Computed values

Calculations on MoO12TeW2 (Pmmm, orthorhombic) (at 3 GPa) with PBEsol yield a maximum first-shell bond length around tellurium of 1.897 Å and a (V − V0)/V0 of -1.273 %.